DFT results

| Compound | Case | Functional | Remark | Summed infrared intensity of their stretches (after the step, field normal to the surface) [km/mol] |
|---|---|---|---|---|
| silicon (100)-(2×1) surface with one NH2 group and one hydrogen atom per dimer and the groups lined up on one side of the row | cell's unreacted Si-H bonds (1, held in place) around the step N-H* + HfCl4 → N-HfCl3* + HCl, 1.2 nm² cell | PBEsol Born charges | not checked against measurements; the product may have lower forms; rough, from few k-points | 7 |